Simulation summary

crystal  symmetry  system  theory  remark  specific surface energy [J m-2]
Mn5Si (10-10) surface  P-62m, #189  11.0 Å thick film  PBEsol  doubtful  3.07
Mn2Rh3Ge  Cmmm  (010) surface, 19.2 Å film  PBEsol  -  1.65
CdTl2GeS4 (1 0 0) surface  I-42m, #121  11.5 Å thick film  HSE06  -  0.14
NaAg2Cl3  I4/mmm  (100) surface, 3.9 Å film  MS1  doubtful: it includes the strain energy of another functional's geometry  0.24
Hf2MoPd  Fm-3m  (110) surface, 6.9 Å film  r2SCAN+D3(BJ)+SOC  -  2.61
TiScN (0 1 0) surface  Pnma, #62  9.4 Å thick film  LDA  doubtful: it includes the strain energy of another functional's geometry  2.29
IrY2Si2 (0 1 0) surface  C2/m, #12  4.2 Å thick film  HSE06  doubtful: it includes the strain energy of another functional's geometry  1.75
CuCo8 (0 0 1) surface  I4/mmm, #139  7.0 Å thick film  PBEsol  -  2.84
CuZr8 (0 0 1) surface  I4/mmm, #139  4.2 Å thick film  PET-MAD-S 1.6 (machine-learned potential)  -  1.47
MgHf4In5  P4/mmm  (101) surface, 9.2 Å film  PET-OMAD-S (machine-learned potential)  -  1.41
BiY2Te (11-20) surface  R-3m, #166  10.9 Å thick film  MACE-MPA-0 (machine-learned potential)  -  0.70
LaTeO4F (1 1 0) surface  C2/m, #12  11.8 Å thick film  HISS  doubtful: it includes the strain energy of another functional's geometry  0.51
wolframite-type gallium tantalate (0 1 0) surface  -  5.6 Å thick film  SevenNet-0+D3(BJ) (machine-learned potential)  doubtful: the cells may differ in a second way, such as a distortion that only some of them made, so their differences needn't come from the stated change  0.89
AlIrTcTa (1 1 0) surface  F-43m, #216  6.5 Å thick film  PBEsol  -  2.89
Ca4Sb2N  I4/mmm  (100) surface, 9.5 Å film  r2SCAN+SOC  doubtful: it includes the strain energy of another functional's geometry  0.79
FeTi4 (1 0 0) surface  I4/m, #87  10.6 Å thick film  HSE06  doubtful: it includes the strain energy of another functional's geometry  2.64
MoLu2O6 (1 0 1) surface  I-42m, #121  7.7 Å thick film  WC  doubtful: it includes the strain energy of another functional's geometry  0.75
In3Zn2 (1 0 0) surface  P4/mbm, #127  3.6 Å thick film  vdW-DF3-opt2  doubtful: it includes the strain energy of another functional's geometry  0.67
NiPtCo4 (1 1 0) surface  Pmm2, #25  8.2 Å thick film  EAM (force field)  -  2.15
Ca4Mg3  R-3  (11-20) surface, 14.9 Å film  PBEsol  -  0.66
MoKPO5Cl (1 0 0) surface  P4/nmm, #129  12.9 Å thick film  HSE06  -  0.39
SnZrScC (11-20) surface  P6_3mc, #186  6.7 Å thick film  PBEsol  -  1.94
PdCaAs2 (0 0 1) surface  Cmcm, #63  9.3 Å thick film  PET-OMat-S (machine-learned potential)  -  0.54
Ni2PdPt (11-20) surface  R-3m, #166  6.6 Å thick film  EAM (force field)  -  1.93